Computed values

[GGA-PBEsol] α-cristobalite SiO2(101) with 4.9 single silanols per nm², band of the antisymmetric C-H stretch of CH3 bonded to O (4 modes per cell) at the reacting site after the step O-Hf(OMe)3* + H2O → O-Hf(OH)(OMe)2* + MeOH (earlier: Hf(OMe)4 monomer binds at O-H and loses OMe as MeOH), 1.6 nm² cell (remark: not checked against measurements; the product may have lower forms): infrared intensity (per cell, field normal to the surface) = 19 km/mol